Task: estimate the GGA-PBEsol result for the symmetric tilt grain boundary (20-21)[1-210] in hexagonal close-packed ruthenium (pulled along its normal at 0 K with the lateral lattice held, 44-site bicrystal 2.7 Å across at its narrowest with boundaries 13 Å apart) (remark: not checked against measurements).
Answer: change in ideal tensile strength relative to the perfect crystal pulled the same way in its primitive cell -24.2 %